crystal, symmetry, system, functional, remark, ⁶⁹Ga quadrupole coupling constant [MHz], spin-up minus spin-down electron count in the atom's Voronoi cell [electrons]
β-gallium sesquioxide, C2/m, "Zn incorporated on the Ga sublattice (Zn_Ga), charge 0, spin 1/2, on the Ga site with 4 O at a mean 1.84 Å, about Cs symmetry, nucleus: Ga with 6 O at 1.93 to 2.14 Å, 4.7 Å from the atom with the most spin, mean of 2 alike", r²SCAN on HSE06 geometries, -, 12.5, 0.000
InGaZnO4, P2/m, "Ag on Ga's site, Ga and Zn ordered in rows, charge -1, spin 1/2, about Cs symmetry, nucleus: Ga with 5 O at 1.90 to 1.97 Å, 3.08 Å from the atom with the most spin", r²SCAN on HSE06 geometries, -, -10.7, -0.002
wurtzite GaN, P63mc, "Ge on Ga's site next to a vacancy of Ga, charge +1, spin 3/2, about C1 symmetry, nucleus: Ga with 4 N at 1.92 to 1.97 Å, 4.77 Å from the atom with the most spin", r²SCAN on HSE06 geometries, the ground state is unsure, -13.1, -0.007
α-quartz silicon(IV) oxide, -, "Ga incorporated on the Si sublattice (Ga_Si), charge +1, spin 1, about C1 symmetry, nucleus: Ga with 4 O at 1.74 to 1.93 Å, part of the defect, 1.89 Å from the atom with the most spin", DD-PBE0 on HSE06 geometries, "HSE06, which gave the structure, may spread the hole too far", -62.3, -0.012